First-principles data

Within r2SCAN+D3(BJ), PtS4Se2Zr2 (space group P3m1) is found to have a lowest optical phonon at the zone centre (negative if imaginary) of 23.37 cm⁻¹.
Within r2SCAN, Li2SSe2Si (space group Cmc21) (at the lattice parameters of Li2GeSSe2) (remark: without LO-TO splitting) is found to have a highest zone-center phonon of 475 cm⁻¹.
AlCo3Zr2 (space group R-3m) was studied in PBEsol, where its volume equals 13.9 Å³ per atom.
Within evGW@r2SCAN, BeZn2CdSe4 (space group P-42m) (on the lattice of BeZn2CdS4) is found to have a calculated smallest direct gap of 3.608 eV.